PbZrSr2O6 (P4/mmm, tetragonal)
functional: DFT-LDA
remark: doubtful
mh* (harmonic average over directions): 1.374 m_0